Relaxed structures from a DFT study of BAs (F-43m); in shear on (111) along [1-10]

They can include metastable forms, forms that only their symmetry keeps from distorting, and reference structures, such as a clean host or a free molecule. Many lattices were held, and may come from another functional.

The crystal (1 As and 1 B atoms), relaxed in r2SCAN with its shear strain held at 1.4% and its other strains free:
2
Lattice="-1.6553 -0.9776 2.7634 1.7285 -0.9776 2.7634 0.0429 1.9533 2.7634" pbc="T T T"
As 0.03 0 2.072
B 1.727 -0.978 2.763

The crystal (1 As and 1 B atoms), relaxed in r2SCAN with its shear strain held at 3.5% and its other strains free:
2
Lattice="-1.5998 -0.9811 2.7647 1.7826 -0.9811 2.7647 0.1073 1.9503 2.7647" pbc="T T T"
As 0.076 -0.003 2.073
B 1.78 -0.981 2.765

The crystal (1 As and 1 B atoms), relaxed in r2SCAN with its shear strain held at 7% and its other strains free:
2
Lattice="-1.5055 -0.993 2.7684 1.8713 -0.993 2.7684 0.2145 1.9402 2.7684" pbc="T T T"
As 0.151 -0.011 2.075
B 1.865 -0.993 2.77

The crystal (1 As and 1 B atoms), relaxed in r2SCAN with its shear strain held at 10.5% and its other strains free:
2
Lattice="-1.4097 -1.0131 2.7745 1.9585 -1.0131 2.7745 0.3216 1.9229 2.7745" pbc="T T T"
As 0.227 -0.025 2.077
B 1.949 -1.014 2.778

The crystal (1 As and 1 B atoms), relaxed in r2SCAN with its shear strain held at 14% and its other strains free:
2
Lattice="-1.3122 -1.0407 2.7828 2.0437 -1.0407 2.7828 0.4291 1.8994 2.7828" pbc="T T T"
As 0.302 -0.045 2.081
B 2.032 -1.042 2.789

The crystal (1 As and 1 B atoms), relaxed in r2SCAN with its shear strain held at 17.5% and its other strains free:
2
Lattice="-1.2143 -1.0775 2.7895 2.1282 -1.0775 2.7895 0.5368 1.8653 2.7895" pbc="T T T"
As 0.38 -0.072 2.083
B 2.111 -1.078 2.799

The crystal (1 As and 1 B atoms), relaxed in r2SCAN with its shear strain held at 21% and its other strains free:
2
Lattice="-1.1157 -1.1187 2.796 2.2113 -1.1187 2.796 0.6453 1.8273 2.796" pbc="T T T"
As 0.457 -0.102 2.084
B 2.189 -1.119 2.809

The crystal (1 As and 1 B atoms), relaxed in r2SCAN with its shear strain held at 24.5% and its other strains free:
2
Lattice="-1.017 -1.1659 2.8014 2.294 -1.1659 2.8014 0.754 1.7836 2.8014" pbc="T T T"
As 0.535 -0.138 2.085
B 2.267 -1.165 2.818

The crystal (1 As and 1 B atoms), relaxed in r2SCAN with its shear strain held at 28% and its other strains free:
2
Lattice="-0.9179 -1.2168 2.805 2.3778 -1.2168 2.805 0.8611 1.7345 2.805" pbc="T T T"
As 0.613 -0.177 2.083
B 2.345 -1.215 2.826

The crystal (1 As and 1 B atoms), relaxed in r2SCAN with its shear strain held at 35% and its other strains free:
2
Lattice="-0.7122 -1.2906 2.8175 2.559 -1.2906 2.8175 1.0545 1.6624 2.8175" pbc="T T T"
As 0.779 -0.234 2.089
B 2.505 -1.286 2.842

The crystal (1 As and 1 B atoms), relaxed in r2SCAN with its shear strain held at 38.5% and its other strains free:
2
Lattice="-0.606 -1.2999 2.8325 2.6578 -1.2999 2.8325 1.1396 1.6514 2.8325" pbc="T T T"
As 0.872 -0.243 2.108
B 2.584 -1.294 2.849

The crystal (1 As and 1 B atoms), relaxed in r2SCAN with its shear strain held at 31.5% and its other strains free:
2
Lattice="-0.816 -1.2561 2.8099 2.4676 -1.2561 2.8099 0.9596 1.6961 2.8099" pbc="T T T"
As 0.695 -0.207 2.085
B 2.425 -1.253 2.833

The crystal (1 As and 1 B atoms), relaxed in PBEsol with its shear strain held at 1.4% and its other strains free:
2
Lattice="-1.6487 -0.9733 2.7524 1.7215 -0.9733 2.7524 0.0428 1.9457 2.7524" pbc="T T T"
As 0.03 0 2.064
B 1.72 -0.973 2.753

The crystal (1 As and 1 B atoms), relaxed in PBEsol with its shear strain held at 3.5% and its other strains free:
2
Lattice="-1.5936 -0.9773 2.7534 1.775 -0.9773 2.7534 0.1076 1.9423 2.7534" pbc="T T T"
As 0.076 -0.003 2.065
B 1.772 -0.977 2.754

The crystal (1 As and 1 B atoms), relaxed in PBEsol with its shear strain held at 7% and its other strains free:
2
Lattice="-1.5003 -0.9903 2.7562 1.8623 -0.9903 2.7562 0.2159 1.9319 2.7562" pbc="T T T"
As 0.151 -0.012 2.066
B 1.856 -0.991 2.758

The crystal (1 As and 1 B atoms), relaxed in PBEsol with its shear strain held at 10.5% and its other strains free:
2
Lattice="-1.4046 -1.0109 2.7622 1.9484 -1.0109 2.7622 0.3231 1.9134 2.7622" pbc="T T T"
As 0.227 -0.027 2.068
B 1.938 -1.011 2.766

The crystal (1 As and 1 B atoms), relaxed in PBEsol with its shear strain held at 14% and its other strains free:
2
Lattice="-1.3079 -1.0418 2.7684 2.0322 -1.0418 2.7684 0.4316 1.8859 2.7684" pbc="T T T"
As 0.304 -0.049 2.07
B 2.017 -1.042 2.775

The crystal (1 As and 1 B atoms), relaxed in PBEsol with its shear strain held at 17.5% and its other strains free:
2
Lattice="-1.2099 -1.0803 2.7738 2.1148 -1.0803 2.7738 0.54 1.8507 2.7738" pbc="T T T"
As 0.381 -0.077 2.07
B 2.095 -1.08 2.784

The crystal (1 As and 1 B atoms), relaxed in PBEsol with its shear strain held at 21% and its other strains free:
2
Lattice="-1.111 -1.1266 2.7787 2.1955 -1.1266 2.7787 0.6493 1.8075 2.7787" pbc="T T T"
As 0.459 -0.112 2.07
B 2.17 -1.126 2.793

The crystal (1 As and 1 B atoms), relaxed in PBEsol with its shear strain held at 24.5% and its other strains free:
2
Lattice="-1.0133 -1.1742 2.7809 2.2774 -1.1742 2.7809 0.7587 1.7623 2.7809" pbc="T T T"
As 0.536 -0.148 2.067
B 2.247 -1.173 2.8

The crystal (1 As and 1 B atoms), relaxed in PBEsol with its shear strain held at 28% and its other strains free:
2
Lattice="-0.9145 -1.2241 2.7813 2.3603 -1.2241 2.7813 0.8659 1.7148 2.7813" pbc="T T T"
As 0.615 -0.186 2.062
B 2.324 -1.221 2.805

The crystal (1 As and 1 B atoms), relaxed in PBEsol with its shear strain held at 35% and its other strains free:
2
Lattice="-0.7095 -1.3099 2.7824 2.5348 -1.3099 2.7824 1.0644 1.6318 2.7824" pbc="T T T"
As 0.777 -0.251 2.052
B 2.481 -1.305 2.817

The crystal (1 As and 1 B atoms), relaxed in PBEsol with its shear strain held at 38.5% and its other strains free:
2
Lattice="-0.602 -1.3373 2.7867 2.6271 -1.3373 2.7867 1.1536 1.6049 2.7867" pbc="T T T"
As 0.861 -0.271 2.05
B 2.56 -1.334 2.827

The crystal (1 As and 1 B atoms), relaxed in PBEsol with its shear strain held at 31.5% and its other strains free:
2
Lattice="-0.8129 -1.269 2.7818 2.4467 -1.269 2.7818 0.967 1.6711 2.7818" pbc="T T T"
As 0.695 -0.221 2.058
B 2.402 -1.265 2.81

The crystal (1 As and 1 B atoms), relaxed in RPBE with its shear strain held at 1.4% and its other strains free:
2
Lattice="-1.6737 -0.9885 2.7941 1.7478 -0.9885 2.7941 0.0432 1.975 2.7941" pbc="T T T"
As 0.031 0 2.096
B 1.747 -0.989 2.794

The crystal (1 As and 1 B atoms), relaxed in RPBE with its shear strain held at 3.5% and its other strains free:
2
Lattice="-1.6174 -0.9919 2.7956 1.8026 -0.9919 2.7956 0.1082 1.972 2.7956" pbc="T T T"
As 0.076 -0.003 2.096
B 1.8 -0.992 2.796

The crystal (1 As and 1 B atoms), relaxed in RPBE with its shear strain held at 7% and its other strains free:
2
Lattice="-1.5222 -1.004 2.7992 1.8924 -1.004 2.7992 0.2165 1.962 2.7992" pbc="T T T"
As 0.153 -0.011 2.098
B 1.886 -1.004 2.801

The crystal (1 As and 1 B atoms), relaxed in RPBE with its shear strain held at 10.5% and its other strains free:
2
Lattice="-1.4249 -1.0242 2.8058 1.9801 -1.0242 2.8058 0.3248 1.9449 2.8058" pbc="T T T"
As 0.229 -0.025 2.101
B 1.971 -1.025 2.81

The crystal (1 As and 1 B atoms), relaxed in RPBE with its shear strain held at 14% and its other strains free:
2
Lattice="-1.3268 -1.0519 2.8127 2.0668 -1.0519 2.8127 0.4335 1.9203 2.8127" pbc="T T T"
As 0.306 -0.045 2.103
B 2.054 -1.053 2.819

The crystal (1 As and 1 B atoms), relaxed in RPBE with its shear strain held at 17.5% and its other strains free:
2
Lattice="-1.2273 -1.0882 2.8198 2.1516 -1.0882 2.8198 0.5425 1.8874 2.8198" pbc="T T T"
As 0.384 -0.071 2.106
B 2.135 -1.089 2.829

The crystal (1 As and 1 B atoms), relaxed in RPBE with its shear strain held at 21% and its other strains free:
2
Lattice="-1.1264 -1.1326 2.8267 2.2349 -1.1326 2.8267 0.6518 1.8461 2.8267" pbc="T T T"
As 0.463 -0.104 2.108
B 2.212 -1.133 2.839

The crystal (1 As and 1 B atoms), relaxed in RPBE with its shear strain held at 24.5% and its other strains free:
2
Lattice="-1.0271 -1.1771 2.8314 2.3184 -1.1771 2.8314 0.7624 1.8047 2.8314" pbc="T T T"
As 0.541 -0.138 2.107
B 2.291 -1.177 2.848

The crystal (1 As and 1 B atoms), relaxed in RPBE with its shear strain held at 31.5% and its other strains free:
2
Lattice="-0.824 -1.2726 2.8359 2.491 -1.2726 2.8359 0.9733 1.7128 2.8359" pbc="T T T"
As 0.703 -0.211 2.103
B 2.449 -1.27 2.86

The crystal (1 As and 1 B atoms), relaxed in RPBE with its shear strain held at 35% and its other strains free:
2
Lattice="-0.717 -1.3026 2.8443 2.585 -1.3026 2.8443 1.0656 1.6823 2.8443" pbc="T T T"
As 0.789 -0.234 2.108
B 2.529 -1.299 2.87

The crystal (1 As and 1 B atoms), relaxed in RPBE with its shear strain held at 29.75% and its other strains free:
2
Lattice="-0.8747 -1.2481 2.8354 2.448 -1.2481 2.8354 0.9203 1.7358 2.8354" pbc="T T T"
As 0.662 -0.193 2.105
B 2.409 -1.246 2.857

The crystal (1 As and 1 B atoms), relaxed in RPBE with its shear strain held at 28% and its other strains free:
2
Lattice="-0.926 -1.2245 2.8338 2.4045 -1.2245 2.8338 0.8684 1.7591 2.8338" pbc="T T T"
As 0.621 -0.174 2.105
B 2.37 -1.223 2.854
